VSi2 on Ge(111) was studied in r2SCAN with HSE06 band edges, where its electron barrier equals 0.58 eV and its hole barrier equals 0.07 eV.
Within r2SCAN+rVV10 with HSE06 band edges, Cu3Au(111) in contact with carbon(001) (diamond type) is found to have an electron barrier of 4.42 eV.
Within r2SCAN+rVV10 with HSE06 band edges, the Pt2Si3(0001)/ScAlN2(010) [wurtzite (10-10)] interface (remark: this method failed a lab check: a barrier's change between two metals on one substrate) is found to have an electron barrier of 1.29 eV and a hole barrier of 2.92 eV.
Within r2SCAN with HSE06 band edges, Y3Si5 on Si(001), with segregated Zn (remark: this method failed its lab check) is found to have an electron barrier of 0.24 eV and a hole barrier of 0.88 eV.
P-62m Pd2Si(11-21) on P63mc AlN(11-20) was studied in r2SCAN+rVV10 with HSE06 band edges (remark: this method failed a lab check: a barrier's change between two metals on one substrate), where its electron barrier equals 2.94 eV and its hole barrier equals 2.71 eV.
WN on 4H-SiC(000-1) was studied in r2SCAN with HSE06 band edges (remark: this method failed its lab check), where its electron barrier equals 1.22 eV and its hole barrier equals 1.92 eV. As measured, WN on SiC (4H) has a Schottky barrier for electrons of 0.91 eV (n-type, before anneal).
the ZrPtGe(100)/tetragonal barium titanate (100) interface was studied in r2SCAN+rVV10 with HSE06 band edges (remark: this method failed a lab check: a barrier's change between two metals on one substrate), where its electron barrier equals 0.18 eV and its hole barrier equals 3.10 eV.
Mo8P5 on a germanium(100) substrate was studied in r2SCAN with HSE06 band edges (remark: this method failed its lab check), where its electron barrier equals 0.75 eV and its hole barrier equals -0.10 eV.